Ca2MgN2 in C2/m, +1% biaxial strain in the (001) plane by r²SCAN+D3(BJ)-ATM → E_strain 1.705 meV per atom, average in-plane stress (σ_xx + σ_yy)/2 (tensile > 0) 1.577 GPa